Calculated properties

According to r2SCAN on r2SCAN+rVV10 geometries, an Al atom (bonded to 2 C and Cl, and to As of the surface) of intact adsorbed AlMe2Cl on bare GaAs(110) (coverage 0.74 per nm²) has an Al Bader charge (ground state) of 2.24 e, a Bader charge on core-ionised Al, counting the hole's positive charge of 2.04 e and an increase in the adsorbate's Bader electron population with the core hole (an overestimate of the charge transfer) of 0.59.